DFT results

Compound, Space group, Case, Method, Remark, Result
"clean Si(001)-2×1, strained by +1.5% in its plane", -, "reaction Te (adatom) + Si (top layer) → Te (top layer) + Si (adatom) (an adatom's exchange into the top layer), 2.44 nm² cell", r2SCAN+rVV10, not checked against measurements; a bare dimer is flat rather than buckled in some state; on this stretched face a flat dimer may be lower, "reaction energy, E(products) − E(reactants) 0.92 eV; reaction energy to the product, at the best site found 0.53 eV"
amorphous In-Ga-Zn-O (In:Ga:Zn = 2:2:1), -, "O atom (of a hydroxyl; neighbours Ga at 1.89 Å (which has 4 O), In at 2.17 Å (6 O); H at 0.994 Å; 0.99 Å from the defect) at interstitial H (charge +1; as a hydroxyl; nearest metals Ga at 2.4 Å, In at 2.5 Å, Ga at 2.7 Å, Ga at 2.8 Å and In at 3.2 Å)", LAK on r2SCAN geometries, "such values missed their lab check; a learned potential made the glass; the sign means little, as η is near 1", C_Q (e²qQ/h) of ¹⁷O -5.26 MHz; asymmetry parameter η of the electric field gradient tensor 0.92
amorphous In-Ga-Zn oxide (In:Ga:Zn = 5:1:3), -, "O atom (bonded to 1 In, 1 Ga and 2 Zn; 2.66 Å from the defect) at an O vacancy holding one H (charge +1; as H on metal; the missing O was bonded to 2 In, 1 Ga and 1 Zn; nearest metals Ga at 2.0 Å, In at 2.3 Å, In at 2.5 Å, Zn at 2.5 Å and In at 3.4 Å)", r²SCAN, such values missed their lab check; a learned potential made the glass, C_Q (e²qQ/h) of ¹⁷O -2.57 MHz; asymmetry parameter η of the electric field gradient tensor 0.23
amorphous In-Ga-Zn oxide (In:Ga:Zn = 3:1:1), -, "O atom (bonded to 2 In, 1 Ga and 1 Zn; 2.49 Å from the defect) at an O vacancy holding two H (charge 0; as two H on metals; the missing O was bonded to 3 In and 1 Ga; nearest metals Ga at 1.8 Å, In at 2.3 Å, In at 2.7 Å, In at 2.7 Å and In at 3.4 Å)", r²SCAN, "such values missed their lab check; a learned potential made the glass; the sign means little, as η is near 1", C_Q (e²qQ/h) of ¹⁷O -1.70 MHz; asymmetry parameter η of the electric field gradient tensor 0.99
reaction Al(C2H5)(acac)* → Al(C2H5)* + acac* on Al-terminated θ-CuAl2(001), -, acac: acetylacetonate, r2SCAN+rVV10//rev-vdW-DF2, the same calculation in rev-vdW-DF2 missed its lab check; DFT didn't follow the whole path, energy barrier for the surface reaction from the adsorbed initial state 0.99 eV
the gas-phase addition MoOCl3 + CH3OH → Mo(CH3O)(OH)Cl3, -, -, ωB97M-V//ωB97X-D3(BJ), -, Eckart tunneling correction factor for the highest transition state at 100 °C 13; Eckart tunneling correction factor for the highest transition state at 200 °C 4.1; Eckart tunneling correction factor for the highest transition state at 300 °C 2.5; Eckart tunneling correction factor for the highest transition state at 400 °C 1.9
aqueous cleavage of the B-N bond of B(OH)2-NHB(NH2)2 (a cluster model of boron nitride) by acid hydrolysis with H3O⁺, -, "3 added explicit waters, c(etchant) = 1 mol/L, along the associative path", PBE0-D3(BJ)/SMD//B3LYP-D4, this method missed its lab check, "overall free-energy barrier ΔG‡ (25 °C, largest climb from the reactants or any earlier minimum) 50.9 kJ/mol; per-bond log10 TST rate (rate in s⁻¹) for 1 M etchant at T = 25 °C 3.9"
gaseous SnMe3(OMe), -, name: methoxotrimethyltin, ωB97M-V without VV10//ωB97X-D3(BJ), not checked against measurements, mean static electronic polarisability 14.1 Å^3
argon–calcium neutral-atom pair in isolation, -, "zero of energy at infinitely separated atoms, lowest electronic state obtained", scalar-relativistic Hartree-Fock, not checked against measurements, V(r = 1.8 Å) 7.693 eV; V(r = 2 Å) 4.017 eV; V(r = 2.2 Å) 2.198 eV; V(r = 2.4 Å) 1.308 eV; V(r = 2.6 Å) 0.858 eV; V(r = 2.8 Å) 0.610 eV
a-InGaZnO4 model prepared by cooling at 270 K/ps, -, "O atom (bonded to 1 In and 3 Zn at 1.97 to 2.15 Å) (the higher in coupling of 2 such), no defects, quench #1", r2SCAN with semicore states, "such values missed their lab check; a learned potential made the glass; the sign means little, as η is near 1", C_Q (e²qQ/h) of ¹⁷O 1.87 MHz
amorphous In-Ga oxide (In:Ga = 1:1), -, "O atom (bonded to 1 In and 2 Ga at 1.81 to 2.16 Å) (the higher in coupling of 2 such), defect-free, quenched sample 4", r²SCAN, such values missed their lab check; a learned potential made the glass, C_Q (e²qQ/h) of ¹⁷O 5.36 MHz; asymmetry parameter η of the electric field gradient tensor 0.10
free-standing (110) slab of polar orthorhombic (Pca21) HfO2 with 8 cation layers, -, "polar axis along c, 3 H2O adsorbed on each surface per 36 Å² cell", r2SCAN+rVV10, not checked against measurements, polar displacement at the film center normalized to the bulk value (along the bulk polar direction) 96 %; magnitude of the lateral cation–anion polar displacement at the film's mid-thickness 0.276 Å; out-of-plane cation–anion polar displacement magnitude δ⊥ at the film center 0.000 Å
an extra K atom in amorphous SiO2 with one OH group to six Si, -, "charge +1, mean over cells", r²SCAN, not checked against measurements; the glass is a bond-switching model, migration barrier over 10 Å from the lowest-energy site 0.85 eV
dissociation of gaseous FeI2(CO) into FeI2 and CO, -, -, ωB97M-V//ωB97X-D3(BJ), not checked against measurements, BDE(0 K) 0.52 eV
reaction CHCHCHCHCHCHCHCH* + O* → CHCHCHCHCHCHCCH* + OH* on the Cu(111) surface, -, -, harmonic transition-state theory on r2SCAN+rVV10//rev-vdW-DF2, the same calculation in rev-vdW-DF2 missed its lab check on barriers, "log10 of the forward rate coefficient in s⁻¹ per surface site at 200 °C, for unit coverages of the reactants 0.6; log10 of the forward rate coefficient in s⁻¹ per surface site at 300 °C, for unit coverages of the reactants 2.8; log10 of the forward rate coefficient in s⁻¹ per surface site at 400 °C, for unit coverages of the reactants 4.4; log10 of the site-normalized backward rate constant in s⁻¹ at unit coverages, 300 °C 1.4"
an interstitial N2 molecule in amorphous In-Ga-Zn oxide (In:Ga:Zn = 1:3:2), -, "at a site beside a void where it rests at charge 0 as an N2 molecule, with N bonded to no metal, and N bonded to no metal, Fermi level at the conduction band minimum, against N2 gas", DD-PBE0, a learned potential made the glass; not checked against measurements; without dispersion; one site in one model, E_f (q = 0) 1.11 eV
Nb (niobium), "Im-3m, no. 229", "self-supporting film (orientation (111), thickness 0.48 nm), thickness of 5 atomic planes", PBEsol + non-self-consistent spin-orbit coupling on rescaled r2SCAN geometries, -, Fermi-level DOS per atom 0.982 states/(eV atom)
clean (-111) face of ZrO2 in the monoclinic phase, -, "surface O atom (bonded to Zr, and to Cl of the adsorbate; 1.0 Å above the adsorbate-free surface's top heavy atom) beside reacted ClF3 (split into ClF (on O and Zr) and 2 × F (on Zr)), θ = 0.75 nm⁻²", r2SCAN+rVV10, other products may be lower, O-Zr bond distance 2.43 Å; surface–adsorbate O–Cl bond length 1.50 Å
α-cristobalite SiO2(101) with 4.9 Si-H per nm², -, "etch step (*O)3SiH + HF(g) + HF(g) → (*O)3SiF + HF(g) + H2(g) (HF replacing H, with a second HF as the proton's relay), 1.63 nm² cell", HSE06-D3(BJ)//r2SCAN+rVV10 with a CCSD(T) cluster correction, r2SCAN+rVV10 missed its lab check on barriers, activation energy from the adsorbed state 1.79 eV; ΔETS vs. isolated reactants 1.21 eV; reverse barrier height measured from the adsorbed product state 2.94 eV
first intermediate in the aqueous cleavage of the Si-O bond of Si(NHSiH3)2(OH)-OSiH3 (a cluster model of silicon oxynitride) by HF, -, "3 further explicit waters, etchant at 1 mol/L, associative path; at this point: adduct", ωB97M-V/SMD//B3LYP-D4, -, bond order (Wiberg) of the Si–O linkage to the departing fragment 0.52; IAO net charge q(Si) of the central atom 1.82 e; net atomic charge of the leaving O from IAO population analysis -1.02 e; Wiberg index of the Si–F bond just formed 0.43
unimolecular decomposition of AgCl(C2H4)(g) to Ag(C2H4)(g) and Cl(g), -, -, PBE0-D3(BJ)//ωB97X-D3(BJ), not checked against measurements, BDE(0 K) 4.17 eV
vanadium-for-zirconium substitution in an isolated 1T-phase ZrSe2 monolayer, -, -, r2SCAN+rVV10 + SOC, such values missed their lab check, (-/2-) defect level above the top of the valence band 0.81 eV; (-/2-) defect level below the bottom of the conduction band -0.13 eV; (-1/-2) charge transition level relative to the vacuum level -5.02 eV
the gas-phase dissociative electron attachment e⁻ + Hf(CH2SiMe3)Cl3 → HfCl3⁻ + CH2SiMe3, -, -, B2GP-PLYP-D3(BJ)//ωB97X-D3(BJ), not checked against measurements, thermochemical reaction threshold ΔE(0 K) 2.29 eV
Ir lattice-matched in-plane to an Pt(100) substrate, -, -, RPBE, the same calculation in r2SCAN+rVV10 missed its lab check on wetting, "ΔEf (ML 1) per atom vs. unstrained bulk metal, negative for wetting 0.72 eV; energy per atom to add ML 2, referenced to strain-free bulk metal -0.14 eV; energy per atom to add ML 3, referenced to strain-free bulk metal 0.05 eV; first-monolayer wetting energy per unit area relative to the bulk metal (negative = wetting) 1.44 J m-2; energy released per atom on forming the first monolayer from free gas-phase atoms (positive if exothermic) 5.81 eV; overlayer-to-subsurface energy difference per atom, E_sub − E_surf, for the first ML capped by one substrate layer -0.59 eV"
"α-PdCl2, (110) surface", -, "reaction Pd* + NH3(g) → Pd(NH3)* at a top Pd atom (originally bonded to 4 Cl), lateral cell area of 1.55 nm²", RPBE//r2SCAN+rVV10, not checked against measurements, reaction energy of the ligand's uptake -0.44 eV
reaction NbCp(CO)3* → NbCp(CO)2* + CO* on Si-terminated NbSi2(10-12), -, -, harmonic transition-state theory on rev-vdW-DF2, "this method missed its lab check on barriers; the barrier may be too low, as DFT didn't follow the whole path; the barrier may be far too high, as the path may not begin at the reactant's lowest pose; an earlier saddle may be higher", "log10 of the site-normalized backward rate constant in s⁻¹ at unit coverages, 300 °C 4.4"
Ruddlesden-Popper Sr3Ti2O7 supercell (2 f.u.) containing 2 La on the Sr sublattice and 2 Sc on the Ti sublattice, -, "lowest arrangement found, stress-free, space group P-1, the ideal Ruddlesden-Popper cell's axes a ≤ b", r2SCAN+rVV10, this method missed its lab check, soft TO mode frequency for E ∥ a 44 cm⁻¹; b-axis soft-mode frequency 44 cm⁻¹; soft-mode wavenumber along c 143 cm⁻¹; soft-mode share of the a-axis lattice permittivity 0.41; fractional soft-mode contribution to ε_ion along b 0.38; ratio of the soft-mode dielectric strength to the ionic permittivity along c 0.12
F-terminated Si(100)-(2×1) (one F per dimer atom), -, "one impact of a neutral 25 eV Ar atom, incident along the normal, on a line that passes 1.28 Å from F 1.5 Å above the top and 1.26 Å from Si at the top, slab at 0 K, depths below the host's highest atom, negative above it", r2SCAN molecular dynamics, "one trajectory, not a mean", potential energy change at 1.2 fs -0.01 eV; potential energy change at 7.1 fs 0.10 eV; potential energy change at 13.1 fs 1.08 eV; potential energy change at 19.3 fs 4.13 eV; potential energy change at 20.6 fs 4.51 eV; potential energy change at 26.2 fs 3.28 eV
gaseous SnH(OMe), -, name: hydrido(methoxo)tin, ωB97M-V//ωB97X-D3(BJ), -, Sn 5p contribution to the orbital occupied by the extra electron at the optimized anion geometry 93 %; O 2p contribution to the orbital occupied by the extra electron at the optimized anion geometry 5 %; RMS orbital radius of the additional electron in the relaxed negative ion 2.2 Å
bare Ru(0001), -, "bis(ethylcyclopentadienyl)ruthenium adsorbed on a full inhibitor layer of pentanenitrile (bound by BuCN → C5H8N* + ½ H2; 2.5 per nm²), 1.57 nm² cell, gas at 10 Pa", transition-state theory on optB88-vdW//r2SCAN+rVV10, not checked against measurements; with estimated vibrations, "log10 of the equilibrium fractional coverage by the intact molecule at 250 °C, ignoring reactions -5.0"
"vacancy-compensated Co-doped Pca2₁ Hf0.5Zr0.5O2, Co on 3.12% of cation sites and vacancies on 1.56% of O sites", -, "σ = 0, single SQS configuration, Zr16Hf15CoO63", r2SCAN+rVV10, not checked against measurements, mean high-frequency relative permittivity 4.89
gaseous GeO, -, name: germanium monoxide, binary-encounter-Bethe (BEB) theory on Hartree-Fock orbitals with an ωB97M-V threshold, not checked against measurements, ionization rate constant Kiz for Maxwellian electrons at Te = 2 eV 1e-16 m³/s; ionization rate constant Kiz for Maxwellian electrons at Te = 3 eV 9.6e-16 m³/s; ionization rate constant Kiz for Maxwellian electrons at Te = 5 eV 6.6e-15 m³/s; ionization rate constant Kiz for Maxwellian electrons at Te = 10 eV 3.4e-14 m³/s